## monoclinic digallium triselenide, rhodium-for-gallium substitution (site 1 of 2), 8.33% Rh substitution
r²SCAN results
a-axis length: 6.727 Å
b-axis lattice constant: 11.71 Å
c: 6.635 Å
average nearest-neighbor distance at the 4-coordinate dopant site: 2.400 Å
volumetric strain based on volume per atom: -1.223 %

## La2Ag3Cu2 [C2/m], Pb substituting for Ag (11-fold site), 1 in 12
r²SCAN results
a-axis length: 10.36 Å
b-axis lattice constant: 4.182 Å
c: 7.086 Å
average nearest-neighbor distance at the 11-coordinate dopant site: 3.182 Å
volumetric strain based on volume per atom: 2.248 %

## Rb2TeAt6 [I4/m]
HSE results
a-axis length: 8.309 Å
c: 12.66 Å
density: 5.923 g/cm3
mean distance to the closest neighbouring atom: 3.245 Å
closest atom–atom distance: 3.045 Å

## 2H-SiC [P63mc], Se substituting for C, 1 in 36
r²SCAN results
a-axis length: 3.093 Å
c: 5.089 Å
average nearest-neighbor distance at the 4-coordinate dopant site: 2.292 Å
volumetric strain based on volume per atom: 1.935 %